Q: What does DFT (LDA) give for AlSnSe3 [P-31m]?
A: The lowest optical phonon at the zone centre (negative if imaginary) is 39.89 cm⁻¹.

Task: estimate the DFT-PBEsol result for CNbZr2 [Cmcm].
Answer: lattice constant a 3.137 Å, lattice constant b 10.91 Å, lattice constant c 7.576 Å, density 7.364 g/cm³, mean distance to the nearest neighbour 2.341 Å and shortest distance from C to its first shell of neighbours 2.201 Å

Q: What does DFT-r2SCAN give for LuO3 [Cmcm] (+2% biaxial strain in the (001) plane)?
A: The lattice constant a is 3.935 Å, the lattice constant b is 13.24 Å, the lattice constant c is 3.541 Å, the density is 8.028 g/cm³, the mean distance to the nearest neighbour is 1.756 Å and the shortest distance from Lu to its first shell of neighbours is 2.185 Å.

Task: estimate the DFT-HSE06 result for Zr2AgCu [P4mm].
Answer: density of states within about 0.4 eV of the Fermi level 0.464 states/eV per atom and highest zone-centre vibration of the computed cell 220.1 cm⁻¹

Q: What does HSE06+BSE give for Ba2Ga2O5 [C2/m] (on the lattice of Ba2In2O5)?
A: The refractive index at 589 nm with excitons is 2.196.

Task: estimate the DFT-r2SCAN result for AgBiBr8Cr2 [I422] (remark: not the ground state).
Answer: mean electron mass 1.10 electron masses

Q: What does DD-RSH-CAM give for Cs3RbN6Br2 [P4] (on the lattice of Cs3RbN6I2)?
A: The calculated band gap is 7.0 eV.

Q: What does DFT-HSE06 give for CaCd2Zn2Te5 [R3m] (+0.75% uniaxial strain along [0001])?
A: The lattice constant a is 4.542 Å, the lattice constant c is 57.79 Å, the density is 4.987 g/cm³, the mean distance to the nearest neighbour is 2.760 Å, the shortest distance from Ca to its first shell of neighbours is 2.977 Å and the longest distance from Ca to its first shell of neighbours is 3.129 Å.